Computed values

Calculations on BrIPdTe [P21/m] with r2SCAN+rVV10 (remark: doubtful: it includes the strain energy of another functional's geometry) yield an energy of mixing from PdTeI2 and PdTeBr2 in the P21/m structure of 2.893 meV/atom.